crystal	system	functional	remark	activation barrier from the adsorbed state [eV]	apparent activation energy (TS relative to the separated reactants) [eV]	reverse activation energy from the adsorbed products [eV]	overall barrier height, largest energy difference between any state and a later, higher one, counting desorption [eV]
alpha-cristobalite SiO2 (101) surface, single silanol coverage 4.9 /nm²	reaction O-VO(OiPr)2* + H → O-VO(OiPr)(OCMe2)* + H2 (hydrogen abstraction by a radical; following O-H* + VO(OiPr)3 → O-VO(OiPr)2* + iPrOH; the grafted V is bonded to one O of the surface), periodic surface cell, 1.63 nm²	RPBE//r2SCAN+rVV10	not checked against measurements	-0.01	0.07	1.09	0.08